Simulation summary

When ScZrZnAl (space group P4mm) is calculated with r2SCAN, the number of 3d electrons per scandium atom in filled states is 2.1, the normalized first moment of the occupied Sc 3d projected density of states about E_F is -1.89 eV, the number of 4d electrons per zirconium atom in filled states is 3.4, the normalized first moment of the occupied Zr 4d projected density of states about E_F is -1.94 eV, the number of 3d electrons per zinc atom in filled states is 9.9 and the normalized first moment of the occupied Zn 3d projected density of states about E_F is -7.50 eV.
We ran r2SCAN on HgZnP2O7 (space group C2, No. 5) and found that its number of 5d electrons per mercury atom in filled states is 9.9, its Hg 5d-band center vs. VBM (occupied states) is -4.79 eV, its number of 3d electrons per zinc atom in filled states is 10, its Zn 3d-band center vs. VBM (occupied states) is -4.14 eV, its number of 3p electrons per phosphorus atom in filled states is 1.1 and its P 3p-band center vs. VBM (occupied states) is -5.82 eV.
When NbMn3B2 (space group P6/mmm, No. 191) is calculated with r2SCAN, the number of 4d electrons per niobium atom in filled states is 4.1, the normalized first moment of the occupied Nb 4d projected density of states about E_F is -2.51 eV, the number of 3d electrons per manganese atom in filled states is 5.8, the normalized first moment of the occupied Mn 3d projected density of states about E_F is -2.53 eV, the number of 2p electrons per boron atom in filled states is 2.7 and the normalized first moment of the occupied B 2p projected density of states about E_F is -3.96 eV.
When RbK5I6 (space group C2/m) is calculated with r²SCAN+rVV10, the number of 4p electrons per rubidium atom in filled states is 6.0, the Rb 4p-band center vs. VBM (occupied states) is -9.33 eV, the number of 3p electrons per potassium atom in filled states is 6.0, the K 3p-band center vs. VBM (occupied states) is -12.27 eV, the number of 5p electrons per iodine atom in filled states is 5.7 and the I 5p-band center vs. VBM (occupied states) is -0.56 eV.
We ran r2SCAN on NiIr2 (space group I4/mmm, No. 139) and found that its number of 3d electrons per nickel atom in filled states is 8.8, its normalized first moment of the occupied Ni 3d projected density of states about E_F is -2.00 eV, its number of 5d electrons per iridium atom in filled states is 7.9 and its normalized first moment of the occupied Ir 5d projected density of states about E_F is -3.89 eV.
We ran r2SCAN on L21 Mn2VSi and found that its number of 3d electrons per manganese atom in filled states is 6.1, its normalized first moment of the occupied Mn 3d projected density of states about E_F is -2.13 eV, its number of 3d electrons per vanadium atom in filled states is 3.9, its normalized first moment of the occupied V 3d projected density of states about E_F is -2.68 eV, its number of 3p electrons per silicon atom in filled states is 3.1 and its normalized first moment of the occupied Si 3p projected density of states about E_F is -4.65 eV.
We ran r2SCAN on NiPd2S2 (space group Ibam) and found that its number of 3d electrons per nickel atom in filled states is 8.8, its normalized first moment of the occupied Ni 3d projected density of states about E_F is -2.44 eV, its number of 4d electrons per palladium atom in filled states is 9.1, its normalized first moment of the occupied Pd 4d projected density of states about E_F is -3.20 eV, its number of 3p electrons per sulfur atom in filled states is 4.4 and its normalized first moment of the occupied S 3p projected density of states about E_F is -5.38 eV.
We ran r2SCAN on Ni15ZnSn4 (space group P4/mmm, No. 123) and found that its number of 3d electrons per nickel atom in filled states is 8.9, its normalized first moment of the occupied Ni 3d projected density of states about E_F is -1.78 eV, its number of 3d electrons per zinc atom in filled states is 10, its normalized first moment of the occupied Zn 3d projected density of states about E_F is -7.18 eV, its number of 5s electrons per tin atom in filled states is 1.5 and its normalized first moment of the occupied Sn 5s projected density of states about E_F is -8.52 eV.
When CsK2CuF6 (space group P21/c) is calculated with r2SCAN, the number of 5p electrons per cesium atom in filled states is 5.9, the Cs 5p-band center vs. VBM (occupied states) is -5.47 eV, the number of 3p electrons per potassium atom in filled states is 6.0, the K 3p-band center vs. VBM (occupied states) is -10.22 eV, the number of 3d electrons per copper atom in filled states is 8.7 and the Cu 3d-band center vs. VBM (occupied states) is -2.96 eV.
When FeC6N6H4 (space group P2_1/c, No. 14) is calculated with r²SCAN+rVV10, the number of 3d electrons per iron atom in filled states is 6.8, the Fe 3d-band center vs. VBM (occupied states) is -1.58 eV, the number of 2p electrons per carbon atom in filled states is 2.4, the C 2p-band center vs. VBM (occupied states) is -4.00 eV, the number of 2p electrons per nitrogen atom in filled states is 3.8 and the N 2p-band center vs. VBM (occupied states) is -4.31 eV.
We ran r2SCAN on LaAgZn (space group Pnma, No. 62) and found that its number of 5d electrons per lanthanum atom in filled states is 2.6, its normalized first moment of the occupied La 5d projected density of states about E_F is -1.91 eV, its number of 4f electrons per lanthanum atom in filled states is 0.2, its normalized first moment of the occupied La 4f projected density of states about E_F is -1.39 eV, its number of 4d electrons per silver atom in filled states is 9.7 and its normalized first moment of the occupied Ag 4d projected density of states about E_F is -5.19 eV.
When In2MoTeO8 (space group Cmmm, No. 65) is calculated with r2SCAN, the number of 5s electrons per indium atom in filled states is 0.5, the normalized first moment of the occupied In 5s projected density of states about E_F is -7.37 eV, the number of 5p electrons per indium atom in filled states is 0.7, the normalized first moment of the occupied In 5p projected density of states about E_F is -5.74 eV, the number of 4d electrons per molybdenum atom in filled states is 3.6 and the normalized first moment of the occupied Mo 4d projected density of states about E_F is -4.84 eV.
We ran r²SCAN+rVV10 on BiMnSe2 (space group R-3m, No. 166) and found that its number of 4p electrons per selenium atom in filled states is 4.7 and its normalized first moment of the occupied Se 4p projected density of states about E_F is -3.41 eV.
When ZrIr2In7 (space group I4/mmm) is calculated with r2SCAN, the number of 4d electrons per zirconium atom in filled states is 3.2, the normalized first moment of the occupied Zr 4d projected density of states about E_F is -2.00 eV, the number of 5d electrons per iridium atom in filled states is 8.2, the normalized first moment of the occupied Ir 5d projected density of states about E_F is -2.41 eV, the number of 5s electrons per indium atom in filled states is 1.0 and the normalized first moment of the occupied In 5s projected density of states about E_F is -6.00 eV.
When Ca3GaGe2 (space group Pnma, No. 62) is calculated with r2SCAN, the number of 4s electrons per gallium atom in filled states is 1.2, the normalized first moment of the occupied Ga 4s projected density of states about E_F is -6.96 eV, the number of 4p electrons per gallium atom in filled states is 2.6, the normalized first moment of the occupied Ga 4p projected density of states about E_F is -3.11 eV, the number of 4s electrons per germanium atom in filled states is 1.6 and the normalized first moment of the occupied Ge 4s projected density of states about E_F is -8.12 eV.
When Ba3Ti3O8 (space group P-1) is calculated with r²SCAN+U, the number of 5p electrons per barium atom in filled states is 5.9, the Ba 5p-band center vs. VBM (occupied states) is -13.04 eV, the number of 3d electrons per titanium atom in filled states is 2.1, the Ti 3d-band center vs. VBM (occupied states) is -4.67 eV, the number of 2p electrons per oxygen atom in filled states is 5.0 and the O 2p-band center vs. VBM (occupied states) is -4.66 eV.
We ran r²SCAN+rVV10 on C16H11N4O3Re (space group P-1) and found that its number of 5d electrons per rhenium atom in filled states is 5.7, its Re 5d-band center vs. VBM (occupied states) is -2.47 eV, its number of 2p electrons per carbon atom in filled states is 2.6, its C 2p-band center vs. VBM (occupied states) is -5.39 eV, its number of 2p electrons per oxygen atom in filled states is 4.5 and its O 2p-band center vs. VBM (occupied states) is -6.02 eV.
We ran r²SCAN+U on CuCd2V2O8 (space group P-1, No. 2) and found that its number of 2p electrons per oxygen atom in filled states is 5.0 and its O 2p-band center vs. VBM (occupied states) is -2.50 eV.
When C7H7LaN2O8 (space group P-1, No. 2) is calculated with r²SCAN+rVV10, the number of 2p electrons per oxygen atom in filled states is 4.7, the O 2p-band center vs. VBM (occupied states) is -3.05 eV, the number of 2p electrons per nitrogen atom in filled states is 3.5, the N 2p-band center vs. VBM (occupied states) is -3.97 eV, the number of 1s electrons per hydrogen atom in filled states is 0.5 and the H 1s-band center vs. VBM (occupied states) is -6.08 eV.
When Ce2OsPt3Si4 (space group P-4m2) is calculated with r2SCAN, the number of 5d electrons per platinum atom in filled states is 8.9, the normalized first moment of the occupied Pt 5d projected density of states about E_F is -4.67 eV, the number of 3p electrons per silicon atom in filled states is 2.8 and the normalized first moment of the occupied Si 3p projected density of states about E_F is -4.13 eV.
We ran r2SCAN on Ca3PdPt2 (space group Cmmm, No. 65) and found that its number of 4d electrons per palladium atom in filled states is 9.7, its normalized first moment of the occupied Pd 4d projected density of states about E_F is -2.51 eV, its number of 5d electrons per platinum atom in filled states is 9.5 and its normalized first moment of the occupied Pt 5d projected density of states about E_F is -2.55 eV.
When FePt4 (space group I4/m) is calculated with r2SCAN, the number of 3d electrons per iron atom in filled states is 6.4, the normalized first moment of the occupied Fe 3d projected density of states about E_F is -3.75 eV, the number of 5d electrons per platinum atom in filled states is 9.0 and the normalized first moment of the occupied Pt 5d projected density of states about E_F is -3.53 eV.
We ran r²SCAN+U+rVV10 on CuAsF5 (space group C2/c, No. 15) and found that its number of 3d electrons per copper atom in filled states is 9.1, its Cu 3d-band center vs. VBM (occupied states) is -2.74 eV, its number of 4s electrons per arsenic atom in filled states is 1.6, its As 4s-band center vs. VBM (occupied states) is -6.36 eV, its number of 4p electrons per arsenic atom in filled states is 1.3 and its As 4p-band center vs. VBM (occupied states) is -4.18 eV.
When Sr2Ni3Zn2 (space group C2/m, No. 12) is calculated with r2SCAN, the number of 3d electrons per nickel atom in filled states is 9.1, the normalized first moment of the occupied Ni 3d projected density of states about E_F is -1.65 eV, the number of 3d electrons per zinc atom in filled states is 10 and the normalized first moment of the occupied Zn 3d projected density of states about E_F is -7.40 eV.
When α-SnS (space group Pnma, No. 62) is calculated with r²SCAN+rVV10, the number of 5s electrons per tin atom in filled states is 1.8, the Sn 5s-band center vs. VBM (occupied states) is -5.75 eV, the number of 5p electrons per tin atom in filled states is 1.8, the number of 3p electrons per sulfur atom in filled states is 4.6 and the S 3p-band center vs. VBM (occupied states) is -3.26 eV.
When La5Ir4Sn10 (space group P4/mbm, No. 127) is calculated with r2SCAN, the number of 5s electrons per tin atom in filled states is 1.4, the normalized first moment of the occupied Sn 5s projected density of states about E_F is -7.51 eV, the number of 5p electrons per tin atom in filled states is 2.6 and the normalized first moment of the occupied Sn 5p projected density of states about E_F is -2.77 eV.
We ran r2SCAN on MgCoNi (space group Imma, No. 74) and found that its number of 3d electrons per cobalt atom in filled states is 7.8, its normalized first moment of the occupied Co 3d projected density of states about E_F is -2.75 eV, its number of 3d electrons per nickel atom in filled states is 8.9 and its normalized first moment of the occupied Ni 3d projected density of states about E_F is -2.09 eV.
We ran r²SCAN+rVV10 on K3PbS3 (space group C2/m, No. 12) and found that its number of 3p electrons per potassium atom in filled states is 6.0, its K 3p-band center vs. VBM (occupied states) is -13.61 eV, its number of 6s electrons per lead atom in filled states is 1.4, its Pb 6s-band center vs. VBM (occupied states) is -8.62 eV, its number of 6p electrons per lead atom in filled states is 2.1 and its number of 3p electrons per sulfur atom in filled states is 5.0.
We ran r2SCAN on Mg4PtAu3 (space group P4/mmm, No. 123) and found that its number of 5d electrons per platinum atom in filled states is 9.4, its normalized first moment of the occupied Pt 5d projected density of states about E_F is -3.24 eV, its number of 5d electrons per gold atom in filled states is 9.8 and its normalized first moment of the occupied Au 5d projected density of states about E_F is -5.09 eV.
We ran r2SCAN on Cs2RbPaF8 (space group I-4m2, No. 119) and found that its number of 5f electrons per protactinium atom in filled states is 1.3, its Pa 5f-band center vs. VBM (occupied states) is -1.28 eV, its number of 2p electrons per fluorine atom in filled states is 5.5 and its F 2p-band center vs. VBM (occupied states) is -1.11 eV.
We ran r2SCAN on SrMg4Ga2 (space group Cmmm, No. 65) and found that its number of 4s electrons per gallium atom in filled states is 1.5, its normalized first moment of the occupied Ga 4s projected density of states about E_F is -6.16 eV, its number of 4p electrons per gallium atom in filled states is 3.3 and its normalized first moment of the occupied Ga 4p projected density of states about E_F is -1.89 eV.
When NiIrGa2 (space group P4/mmm) is calculated with r2SCAN, the number of 3d electrons per nickel atom in filled states is 8.9, the normalized first moment of the occupied Ni 3d projected density of states about E_F is -2.25 eV, the number of 5d electrons per iridium atom in filled states is 8.1, the normalized first moment of the occupied Ir 5d projected density of states about E_F is -3.48 eV, the number of 4s electrons per gallium atom in filled states is 1.0 and the normalized first moment of the occupied Ga 4s projected density of states about E_F is -8.32 eV.